hydroxyl-covered wurtzite-type ZnO(0001) bearing 5.6 bridge-bonded OH groups per square nanometer, surface Zn atom (bonded to 3 O, and to O of the adsorbate; 1.3 Å below the adsorbate-free surface's top heavy atom; one of 2 alike) beside the adsorbed product of the step OH* + H2O2 → OOH* + H2O, surface coverage 0.92 nm⁻² by r2SCAN ΔSCF on r2SCAN+rVV10 geometries (remark: the slab has an unscreened polarization field; the slab's own field lowers the top's lines by roughly 0.2 eV against the substrate's; its calibration, in a metal, may not carry over; the product may have lower forms) → binding energy Eb of the zinc 2p3/2 level with respect to the vacuum level of the surface without adsorbates (calibrated to one measured line) 1024.16 eV